Simulation summary

1. baddeleyite (ZrO2), complex of an O vacancy and C at the O position, charge -1, spin 1/2, on the O site with 4 Zr at a mean 2.21 Å and the O site with 3 Zr at a mean 2.09 Å, about C1 symmetry, nucleus: Zr with 6 O at 2.10 to 2.30 Å and 1 C at 2.19 Å, 6.19 Å from the atom with the most spin: r²SCAN on HSE06 geometries (remark: not checked against measurements) ⁹¹Zr nuclear quadrupole coupling constant (NQCC) -29.2 MHz